Computed values

r²SCAN+rVV10 predicts that double perovskite Cs2AgGaBr6 has a net magnetization of 0.0 Bohr magnetons per atom.
revTPSS predicts that Mg4IrPd (I422) has a net magnetization of 0.0 Bohr magnetons per atom.
revTPSS gives TiV2Mo6 (P-31m) a net magnetization of 0.0 Bohr magnetons per atom.
r²SCAN+U gives SmBiAl2Mo2O12 (P-3) (remark: 4f moments left out) a net magnetization of 0.0 Bohr magnetons per atom.
DFT-r2SCAN predicts that Mg3ScTi15N20 (R3m) has a net magnetization of 0.0 Bohr magnetons per atom.
r²SCAN+rVV10 predicts that ZB InAs has a net magnetization of 0.0 Bohr magnetons per atom.
DFT-r2SCAN predicts that Cu3Ge15O26 (Cm) has a net magnetization of 0.0 Bohr magnetons per atom.
DFT-r2SCAN predicts that Ag3Sn4SiP6 (I-42m) has a net magnetization of 0.0 Bohr magnetons per atom.
r²SCAN+rVV10 predicts that CdSnAsP (I212121) has a net magnetization of 0.0 Bohr magnetons per atom.
r²SCAN+U gives Li4CuNb5O10 (P-6m2) a net magnetization of 0.0 Bohr magnetons per atom.
DFT-HSE06 predicts that CuBe18BSe20 (I-42m) has a net magnetization of 0.0 Bohr magnetons per atom.
DFT-r2SCAN predicts that V5MoGeSi (Pmm2) has a net magnetization of 0.0 Bohr magnetons per atom.